We ran HSE06 on interstitial B in C (Fd-3m) (net spin 0 μB at charge -1 and 1 μB at charge -2, in a metastable form at charge -1) (remark: the same atoms are lower as another defect; such values missed their lab check) and found that its structural relaxation energy of the q = -1 state from the atomic positions of the q = -2 state is 0.26 eV, its dimensionless Huang–Rhys coupling constant S for the defect relaxing in charge state -1 from its charge -2 geometry is 4.5, its ħΩ (charge -1, -1/-2 configuration coordinate) is 57 meV, its structural relaxation energy of the q = -2 state from the atomic positions of the q = -1 state is 0.32 eV, its dimensionless Huang–Rhys coupling constant S for the defect relaxing in charge state -2 from its charge -1 geometry is 4.5 and its ħΩ (charge -2, -1/-2 configuration coordinate) is 70 meV.
We ran PBE0-D3(BJ)/SMD//B3LYP-D4 on the cleavage of the Ga–P bond by H3PO4 in water for the Ga(OH)2(H2O)-PH2 cluster model of GaP (2 added explicit waters, c(etchant) = 1 mol/L, via initial addition of the new group to the metal) (remark: this method missed its lab check; the metal has fewer neighbors than in many solids, so may react far more easily than its film; the metal may hold too few waters; ωB97M-V's barriers on metals are below measured ones) and found that its Gibbs free energy barrier at 25 °C (largest rise from the reactants or any preceding minimum) is 53.7 kJ mol⁻¹ and its log10(k_Eyring/s⁻¹) per bond at 25 °C with 1 mol/L etchant is 3.4.
We ran r2SCAN on Ta diffusion along the symmetrical [1-10] tilt boundary (Σ = 3, (111) boundary plane) in body-centred cubic Mo (remark: this method missed its lab check) and found that its migration energy of the substitutional tantalum–molybdenum vacancy complex along [1-10] is 1.43 eV, its migration energy of the substitutional tantalum–molybdenum vacancy complex along [11-2] is 1.43 eV, its migration energy of the Ta interstitial or interstitialcy along [1-10] is 2.15 eV and its migration energy of the Ta interstitial or interstitialcy along [11-2] is 2.15 eV.
When interstitial nickel in zinc-blende aluminium phosphide (F-43m) (charge state q = 0) is calculated with HSE06 (partly with r2SCAN force constants) + T-matrix and Boltzmann transport (remark: the same calculation in r2SCAN missed its lab check; rough, as an atom is too loosely held to be harmonic), the lattice thermal conductivity κ_L (300 K, 1e17 defects/cm³) is 105 W/mK, the phonon thermal conductivity at 300 K and a defect density of 1 × 10¹⁸ cm⁻³ is 103 W/mK, the phonon thermal conductivity at 300 K and a defect density of 1 × 10¹⁹ cm⁻³ is 95.7 W/mK, the κ_ph (T = 300 K, N_def = 1 × 10²⁰ cm⁻³) is 64.2 W/mK and the lattice thermal conductivity κ_L (300 K, 1e21 defects/cm³) is 22.8 W/mK.
When B on Al's site next to interstitial H in wurtzite AlN (P63mc) (net spin 1 μB at charge 0 and 0 μB at charge -1, in a metastable form at charge -1) is calculated with r2SCAN (remark: one charge is never the lowest (negative U)), the mass-weighted structural difference ΔQ = (Σ m_i ΔR_i²)^½ between charge states 0 and -1 is 1.53 amu^½ Å and the maximum displacement of any atom between the q = 0 and q = -1 geometries is 0.16 Å.
When interstitial N in luzonite Ga3AlAs4 (P-43m) (an ordered alloy) is calculated with G0W0@r2SCAN + r2SCAN relaxation energies (remark: a lower state may be missing; a charge may not be stable; not converged with the cell's size; not checked against measurements), the trap level E_t − E_v (+1/0) is 0.23 eV.
We ran PBEsol on rescaled r2SCAN geometries on a self-supporting film (orientation (10-10), thickness 0.83 nm) of IrAl3 (P63/mmc) (7 atomic planes thick, aluminum outermost on each side) and found that its density of states at the Fermi level is 0.269 states/(eV atom).
When the reaction Si-O + CH3OH → Si-OCH3 + H-O of one molecule with one Si-O bond in BPSG (Si28B6P4O75 model, Si:B:P = 14:3:2) (one typical bond, r = 1.6 Å, θ(Si–O–Si) = 138°, nearest neighbors of attacked Si: 4 O, of leaving O: 2 Si) is calculated with r2SCAN+rVV10 (remark: this method missed its lab check on reaction energies; the glass is a bond-switching model), the reaction energy ΔE referenced to the isolated molecule and the bare glass, negative if favorable is 0.40 eV.
When a substitutional chlorine impurity at the oxygen site complexed with a substitutional lithium impurity at the gallium site in β-gallia (C2/m) (charge +1, spin 1, on the Ga site with 4 O at a mean 1.84 Å and the O site with 3 Ga at a mean 1.91 Å, about Cs symmetry, nucleus: O with 1 Li at 1.84 Å and 2 Ga at 1.89 to 1.99 Å, with the most spin, mean of 2 alike) is calculated with DD-PBE0 on HSE06 geometries, the ¹⁷O A_iso is -31.3 MHz, the axial component of the ¹⁷O hyperfine tensor, (A∥ − A_iso)/2 is -61.2 MHz, the C_Q(¹⁷O) is -12.0 MHz and the Voronoi atomic spin population ρ is 0.793 electrons.
When a recoiling Te atom in Sb2Te3 (tetradymite structure, bonded to 6 Sb, 140-atom cell at 0 K, at r2SCAN+rVV10's lattice, kicked about 3° off [10-10], 36° from pointing at a bonded neighbour, on a line that passes 1.9 Å from the Sb atom 2.6 Å ahead, one trajectory after a recoil of 10.9 eV) is calculated with r2SCAN molecular dynamics, the excess potential energy over the defect-free crystal at t = 7.97 fs is 0.22 eV, the excess potential energy over the defect-free crystal at t = 10.77 fs is 0.40 eV, the excess potential energy over the defect-free crystal at t = 16.45 fs is 0.97 eV, the excess potential energy over the defect-free crystal at t = 25.37 fs is 2.38 eV, the excess potential energy over the defect-free crystal at t = 35.23 fs is 4.13 eV and the excess potential energy over the defect-free crystal at t = 55.64 fs is 4.92 eV.
We ran r2SCAN+rVV10 on C-substituted t-phase HfO2 (space group P42/nmc), 1.56% of anion sites C, 1.56% of O sites vacant for charge compensation (unstrained Hf32CO62 supercell) (remark: this method missed its lab check; the tetragonal cell is distorted, and is tetragonal only on average) and found that its energy above the polar orthorhombic phase (Pca2_1) is 41.0 meV per formula unit.
We ran r2SCAN on HSE06 geometries on La on Hf's site next to La on Zr's site in HfZrO4 (Pc) (polar orthorhombic phase, Hf and Zr in alternate (001) planes, charge -1, spin 1/2, about C1 symmetry, nucleus: O with 1 Hf at 1.99 Å, 1 Zr at 2.15 Å, 1 O at 2.26 Å and 1 La at 2.57 Å, 2.26 Å from the atom with the most spin) (remark: this charge is never the stable one; the defect's images may have set the spin's place) and found that its C_Q(¹⁷O) is -6.38 MHz and its Voronoi atomic spin population ρ is 0.392 electrons.
We ran G0W0@ωB97X-D3(BJ)//ωB97X-D3(BJ) on gaseous GeMe(NH2) (name: amido(methyl)germanium) (remark: not checked against measurements) and found that its vertical ionization energy from occupied level 7 (counted from the HOMO, degenerate levels as one) is 22.1 eV and its vertical ionization energy from occupied level 8 (counted from the HOMO, degenerate levels as one) is 26.4 eV.
We ran binary-encounter-Bethe (BEB) theory on G0W0 levels//ωB97X-D3(BJ) on gaseous TiCp2Me (name: bis(cyclopentadienyl)(methyl)titanium) (remark: not checked against measurements) and found that its maximum total electron ionization cross section σ_max is 32.3 Å² and its incident electron energy at maximum ionization cross section is 71 eV.
When gaseous RuCl3 (name: ruthenium trichloride) is calculated with binary-encounter-Bethe (BEB) theory on G0W0 levels//ωB97X-D3(BJ) (remark: not checked against measurements), the total ionisation cross section σ_ion for 70 eV electrons is 15.4 Å², the total ionisation cross section σ_ion for 100 eV electrons is 14.9 Å², the total ionisation cross section σ_ion for 200 eV electrons is 11.7 Å², the total ionisation cross section σ_ion for 500 eV electrons is 6.86 Å² and the total ionisation cross section σ_ion for 1000 eV electrons is 4.14 Å².
When F at a vacancy of Ni near Ni on Al's site in Ni2Al3 (P-3m1) (replacing one 1a Al atom) is calculated with r2SCAN, the relaxation volume V_rel calculated with a supercell of 180 lattice sites is 1.4 Å^3, the minimum interatomic distance between the defect atom and Al is 1.77 Å and the Bader charge on the F point-defect atom is -1.04 e.
We ran PW6B95-D3(BJ)//ωB97X-D3(BJ) on the protonolysis reaction InHF2(g) + H2(g) → InH2F(g) + HF(g) (remark: the same calculation in ωB97M-V missed its lab check on activation energies) and found that its enthalpy of the singlet transition state relative to the separated reactants at 298 K is 79.2 kJ mol⁻¹.
We ran r2SCAN+rVV10 on rev-vdW-DF2 geometries on an ordered monolayer of the thiol C11H24S (R-SH → RS* + H*, R = undecyl, H* on a surface anion) on uncovered (110) surface of TiO2 with the rutile structure (coverage 3.49 molecules nm⁻², 2 per surface cell) (remark: this kind of calculation missed its lab check; sensitive to the slab's thickness; such changes were mostly too negative; protons moved, so the layer isn't quite the equation's product) and found that its work function change upon coating (vacuum level shift, no band bending) is -1.21 eV.
When an N vacancy near the interface of SiO2 deposited on the polar faces of Al0.25Ga0.75N (5.8 Å into the Al0.25Ga0.75N from interface 2, the N face, (000-1), of Al0.25Ga0.75N against SiO2, at a site bonded to 2 Al + 2 Ga, Fermi level at the VBM of Al0.25Ga0.75N, against N2 molecules) is calculated with HISS (remark: one site in one model; includes a wider rearrangement of the stack; not converged with the cell's size; an unsure charge correction; not checked against measurements), the defect formation energy in charge state +3 is -0.88 eV.
We ran DD-r2SCAN on a substitutional fluorine impurity at the oxygen site complexed with a substitutional hafnium impurity at the silicon site in low quartz (silicon dioxide) (net magnetization 1 μB (q = 0), 0 μB (q = -1), metastable geometry for q = -1) (remark: it has rearranged away from the named sites; one charge is never the lowest (negative U)) and found that its mass-weighted structural difference ΔQ = (Σ m_i ΔR_i²)^½ between charge states 0 and -1 is 5.04 amu^½ Å and its maximum displacement of any atom between the q = 0 and q = -1 geometries is 0.76 Å.
We ran r2SCAN+rVV10 on Mg-Si co-doped h-BN-like AlN (8.33% Mg, 8.33% Si of cation sites), constrained to be planar (pinned to the wurtzite polymorph's (0001) surface mesh, biaxial in-plane strain of -1%, cation disorder from a single Al40Mg4Si4N48 SQS) and found that its effective coordination number of nitrogen is 3.4 and its mean bond length at N sites is 1.798 Å.
We ran transition-state theory on RPBE with PBEsol's prefactor on a single Rh adatom at a B step (with a triangular microfacet), with Sn in every second site of its edge, of Rh(111) (remark: the same calculation in r2SCAN+rVV10 missed its lab check on barriers; the adatom is metastable, as it's lower once it enters or rearranges the surface; the added element's arrangement is assumed) and found that its hopping rate per path along the step edge, at its foot, at 25 °C is 380 s⁻¹, its hopping rate per path along the step edge, at its foot, at 100 °C is 34000 s⁻¹ and its hopping rate per path along the step edge, at its foot, at 250 °C is 5.6e+06 s⁻¹.
When an N atom (in H3N2; bonded to H and N, and to Pd of the surface) of the adsorbed product of the step N2H4 → NHNH2* + H* (N2H4 dissociates at a bond to H) on pristine Pd(111) (coverage 0.95 × 10¹⁴ cm⁻²) is calculated with r2SCAN on r2SCAN+rVV10 geometries (remark: the product may have lower forms), the ground-state QTAIM charge of N is -0.56 e, the Bader charge on core-ionised N, counting the hole's positive charge is -0.78 e and the ΔN_Bader of the adsorbate (core-hole state minus ground state, overestimates charge transfer) is 0.79.
We ran r2SCAN with a full core hole on an O atom (neighbours In at 2.09 Å (which has 5 O), In at 2.09 Å (5 O), Ga at 2.09 Å (6 O)) in amorphous In-Ga-Zn oxide (In:Ga:Zn = 2:3:1) (defect-free, quenched sample 4, 1 eV broadening, energy scale calibrated to ZnO's measured peak) (remark: such values missed their lab check; a learned potential made the glass) and found that its E_onset (O K-edge, σ = 0.25 Mb) is 531.16 eV, its O K-edge XAS centroid (528–548 eV) is 538.28 eV, its O K-edge NEXAFS peak position (1st of 5) is 532.8 eV, its O K-edge NEXAFS peak energy (2nd peak out of 5) is 534.8 eV, its position of the 3rd of 5 oxygen K-edge X-ray absorption peaks is 538.1 eV and its 4th peak energy in O K-XANES (of 5 peaks) is 539.8 eV.
When the reaction Sc* + NMe3(g) → Sc(NMe3)* at a top Sc atom (originally bonded to 5 F) on ScF3(100), fivefold site (1.62 nm² supercell) is calculated with r2SCAN+rVV10 (remark: not checked against measurements; includes a rearrangement of the surface), the reaction energy ΔE for taking up the ligand is -1.79 eV.
We ran RPBE on a single niobium adatom on a bare RuO2(110) surface (with any surface reaction taken into account) (remark: the same calculation in r2SCAN+rVV10 missed its lab check; it reacts with the surface, and a lower structure may well be missing; the slab's magnetism may be an artefact) and found that its adatom binding energy E_b, free-atom reference (positive = bound) is 9.04 eV.
We ran r2SCAN+rVV10 on a gain peak (mostly the bend of CH bonded to two C and Ru; the lower in wavenumber of 2 such) in the infrared difference spectrum (after less before, reacting groups only, field normal to the surface, 20 cm-1 line width) of the step Ru(EtCp)2 → C14H17Ru* + H* (Ru(EtCp)2 dissociates at a C-H bond of an ethyl's CH3) on Ir(111)-(2×2)-O (fcc hollow, 1/4 ML) (1.0 nm² surface cell) (remark: such values missed their lab check in r2SCAN+rVV10; the product may have lower forms) and found that its harmonic normal-mode frequency is 1033 cm^-1.
When a Zn atom (neighbours O at 1.90, 1.94, 1.99 and 2.04 Å; nearest metal Zn at 3.08 Å; 2.09 Å from the defect) at an O vacancy (charge +2; the missing O was bonded to 3 In and 1 Zn; nearest metals Zn at 2.1 Å, In at 2.5 Å, In at 2.6 Å, In at 2.8 Å and Zn at 3.1 Å) in amorphous In-Ga-Zn oxide (In:Ga:Zn = 5:1:3) is calculated with r2SCAN (remark: such values missed their lab check; a learned potential made the glass; includes a lasting rearrangement of the glass), the zinc-67 quadrupolar coupling C_Q is -20.6 MHz and the EFG asymmetry parameter η is 0.35.
When an O atom (bonded to 1 In and 2 Ga; 3.82 Å from the defect) at an O vacancy holding two H (charge +2; as one H on metal and a hydroxyl; the missing O was bonded to 1 In and 2 Ga; nearest metals Ga at 1.8 Å, Ga at 1.9 Å, In at 2.5 Å, Ga at 3.2 Å and Ga at 3.6 Å) in amorphous In-Ga mixed oxide with a molar In-to-Ga ratio of 1:5 is calculated with r2SCAN (remark: not checked against measurements; a learned potential made the glass; without the cell's charged background, about 0.2 eV higher per unit of positive charge; with the core hole its sign may differ), the O 1s binding energy shift in the initial-state approximation, relative to the O mean in the pristine film is -0.34 eV and the initial-state O 1s core-level binding energy shift relative to the same atom in the defect-free structure is 0.12 eV.
When Ge–H oxidation in Ge(SiH3)2(OH)–H (SiGe cluster model) by H2O2(aq) (with 3 extra explicit solvent waters and 1 molar etchant, an alternative (concerted oxidation) to the lowest-lying pathway found) is calculated with ωB97M-V/C-PCM//B3LYP-D4 (remark: this method missed its lab check; probably too high, as this functional overestimates saddles with a long O-O bond; ωB97M-V's barriers for Ge and SiGe are far above those from measured etch rates), the Gibbs free energy barrier at 25 °C (largest rise from the reactants or any preceding minimum) is 155.7 kJ mol⁻¹.
When a substitutional germanium impurity at the yttrium site complexed with an oxygen vacancy in C-type yttrium(III) oxide (charge state -1, at the Y site coordinated by 6 O at 2.25–2.33 Å) is calculated with r2SCAN (remark: such values missed their lab check), the initial-state O 1s BE shift vs. pristine bulk (one atom, 3.7 Å from defect center) is -0.05 eV, the initial-state O 1s BE shift vs. pristine bulk (one atom, 4.6 Å from defect center) is -0.20 eV and the initial-state O 1s BE shift vs. pristine bulk (one atom, 5.7 Å from defect center) is -0.45 eV.
We ran HSE06 on C on S's site beside C on S's site across the layer in free-standing monolayer 2H-MoS2 (remark: a lower bound, as the guest's own compounds aren't counted; not checked against measurements) and found that its formation energy of the defect in its neutral state, Mo-rich, with C from graphite is 4.58 eV and its formation energy of the defect in its neutral state, S-rich, with C from graphite is 7.50 eV.